First-principles data

Task: estimate the PBE result for Al₂AsSb in P-4m2 (+1.5% biaxial strain parallel to (001), zero out-of-plane strain).
Answer: m_h* (harmonic average over directions) 0.184 m_e